{"formula": "tetragonal VPd5As", "sg": "No. 123", "xc": "PET-OMat-S (machine-learned potential)", "C44 [GPa]": 70.22, "Poisson's ratio from the Hill-averaged bulk and shear moduli": 0.350, "longitudinal wave speed cL in a polycrystal [km/s]": 4.707, "vt (polycrystal) [km/s]": 2.261, "Debye temperature derived from elastic moduli [K]": 301.5}
{"formula": "rhombohedral TiSHI", "sg": "No. 160", "xc": "SevenNet-l3i5+D3(BJ) (machine-learned potential)", "C44 [GPa]": 12.25, "Poisson's ratio from the Hill-averaged bulk and shear moduli": 0.315}
{"formula": "Na2ZnSiTe4", "sg": "I-4", "xc": "PET-OMat-S (machine-learned potential)", "C44 [GPa]": 13.83, "Poisson's ratio from the Hill-averaged bulk and shear moduli": 0.336, "longitudinal wave speed cL in a polycrystal [km/s]": 2.879, "vt (polycrystal) [km/s]": 1.432, "Debye temperature derived from elastic moduli [K]": 147.6}
{"formula": "ScCu2O4", "sg": "I41/a", "case": "on the lattice of GdCu2O4", "xc": "MACE-MPA-0 (machine-learned potential)", "C44 [GPa]": 26.26, "Poisson's ratio from the Hill-averaged bulk and shear moduli": 0.355, "longitudinal wave speed cL in a polycrystal [km/s]": 5.163, "vt (polycrystal) [km/s]": 2.446, "Debye temperature derived from elastic moduli [K]": 363.3}
{"formula": "Bi2S2ICl", "sg": "P3m1", "xc": "PET-MAD-S 1.6+D3(BJ) (machine-learned potential)", "C44 [GPa]": 9.27, "Poisson's ratio from the Hill-averaged bulk and shear moduli": 0.273}
{"formula": "tetragonal V8FeCoZn2", "sg": "No. 139", "xc": "PBEsol", "C44 [GPa]": 64.55, "maximum atom-resolved spin moment [μB]": 0.783}
{"formula": "tetragonal Ti5Mo4Ru", "sg": "No. 123", "xc": "MACE-MPA-0 (machine-learned potential)", "C44 [GPa]": 13.53, "Poisson's ratio from the Hill-averaged bulk and shear moduli": 0.417, "longitudinal wave speed cL in a polycrystal [km/s]": 4.806, "vt (polycrystal) [km/s]": 1.810, "Debye temperature derived from elastic moduli [K]": 244.5}
{"formula": "HfZrGe2As2", "sg": "P4mm", "xc": "PET-OMAD-S (machine-learned potential)", "C44 [GPa]": 50.53, "Poisson's ratio from the Hill-averaged bulk and shear moduli": 0.260, "longitudinal wave speed cL in a polycrystal [km/s]": 4.863, "vt (polycrystal) [km/s]": 2.770, "Debye temperature derived from elastic moduli [K]": 348.3}